DFT results

compound & symmetry & system & method & remark & result \\
\hline
HfTiVN$_3$ & I4mm, no. 107 & -1.2% isotropic strain within the (001) plane & MACE-MPA-0 (machine-learned potential) & - & energy relative to the unstrained cell 5.094 meV/atom; mean in-plane stress, positive in tension -6.949 GPa \\
shandite-type Co$_3$Sn$_2$S$_2$ & - & (11$\bar{2}$0) biaxial strain, ε$_∥$ = -3%, ε$_⊥$ = 0 & PET-OMat-S (machine-learned potential) & - & energy relative to the unstrained cell 24.22 meV/atom; mean in-plane stress, positive in tension -8.965 GPa \\
CrN & P$\bar{6}$m2, no. 187 & -1.2% isotropic strain within the (11$\bar{2}$0) plane & PET-OMAD-S (machine-learned potential) & - & energy relative to the unstrained cell 4.981 meV/atom; mean in-plane stress, positive in tension -8.715 GPa \\
NiFe & R$\bar{3}$m, no. 166 & (0001) biaxial strain, ε$_∥$ = +1.5%, ε$_⊥$ = 0 & DFT-PBE & doubtful & energy relative to the unstrained cell 6.063 meV/atom \\
ordered GaSb$_{0.5}$As$_{0.5}$ & P$\bar{4}$m2, no. 115 & [100]–[001] shear strain: +1.12% & DFT (LDA) & - & energy relative to the unstrained cell 0.449 meV/atom; shear stress 0.515 GPa \\
CaMnAsBi & I4/mmm, no. 139 & +3% isotropic strain within the (001) plane & MACE-MPA-0 (machine-learned potential) & - & energy relative to the unstrained cell 11.26 meV/atom; mean in-plane stress, positive in tension 2.243 GPa \\
alpha-NaAlO$_2$ & R$\bar{3}$m, no. 166 & -0.5% strain applied along the [1$\bar{1}$00] axis & DFT-PBEsol & - & energy relative to the unstrained cell 0.223 meV/atom; uniaxial stress, positive in tension -1.524 GPa \\
B2 MnZn & Pm-3m & -1.2% biaxial strain in the (001) plane & PET-OMat-S (machine-learned potential) & - & energy relative to the unstrained cell -0.051 meV/atom; mean in-plane stress, positive in tension 0.184 GPa \\
sphalerite ZnSe & - & +2% isotropic strain within the (001) plane & RPBE+D3 & - & energy relative to the unstrained cell 3.344 meV/atom; mean in-plane stress, positive in tension 1.239 GPa \\
wurtzite CdS & P63mc & +2% biaxial strain in the (10-10) plane, other dimensions held & Stillinger-Weber (force field) & - & energy relative to the unstrained cell 9.071 meV/atom; mean in-plane stress, positive in tension 2.824 GPa \\
CrFeO$_3$ & R3c, no. 161 & (0001) biaxial strain, ε$_∥$ = +2%, ε$_⊥$ = 0 & rigid-ion Morse (force field) & - & energy relative to the unstrained cell 12.77 meV/atom; mean in-plane stress, positive in tension 10.16 GPa \\
CuCoPtNi & Pmmm, no. 47 & +1.5% isotropic strain within the (100) plane & PET-OMat-S (machine-learned potential) & - & energy relative to the unstrained cell 3.387 meV/atom; mean in-plane stress, positive in tension 2.824 GPa \\